With BLYP, we obtain for B substituting for Ge (site 2 of 2) in SnGe3O8 (C2) (1 in 6) (remark: doubtful: it includes the strain energy of another functional's geometry) an energy of substitution of 0.1 eV.
With r²SCAN, we obtain for monoclinic La6GeTe5(010) (C2/m) (6.7 Å thick film) an electron work function of 2.8 eV.
With HSE06, we obtain for monoclinic Ba4SiCl4 (C2/m) a calculated largest spacing between adjacent energy levels near the Fermi level of 0.811 eV and a calculated energy gap between occupied and unoccupied states of 0.811 eV.
Calculations on orthorhombic AlFe9Si6 (Amm2) (two solute atoms near each other) with MACE-MPA-0 (machine-learned potential) yield an E_int of the pair (< 0 for attraction) of 0.822 eV.
With HSE12, we obtain for hexagonal IrZnIn2 (P63/mmc) a calculated band gap of 0.0 eV.
With HSE06, we obtain for a Re_Mo center in rhombohedral molybdenum diboride (substituted fraction x = 1/8) an energy of substitution of 0.6 eV.
With LDA, we obtain for a neutral Ni vacancy (next to 8 Al and 6 Ni) in Ni3CuAl2 (P4/mmm) (24-atom cell) (remark: doubtful: the average over energy may be far from the value at the Fermi level itself, and can even change the other way) a near-Fermi-level density of states (DOS, window half-width ≈ 0.4 eV) of 0.462 states/eV per atom.
Calculations on Ca substituting for La in LaYAuSi3 (Fmmm) (1 in 4) with r²SCAN yield a near-Fermi-level density of states (DOS, window half-width ≈ 0.4 eV) of 0.333 states/eV per atom.
Calculations on orthorhombic ordered PbS0.4Se0.2Te0.4(010) (Imm2) (9.3 Å thick film) with HSE06 yield an E_vac − E_CBM of 3.5 eV.
With r²SCAN, we obtain for a N_O center (site 1 of 4) in orthorhombic La3ScO6 (Cmc21) (substituted fraction x = 1/24) an energy of substitution of 5.6 eV.
Calculations on Na substituting for Ge in α-PbO2-type GeO2 (Pbcn) (1 in 16) with r2SCAN+D3(BJ)-ATM yield an energy of substitution of 7.4 eV.
With r²SCAN, we obtain for cubic CuTeSe (P213) an atomic volume of 22 Å³/atom.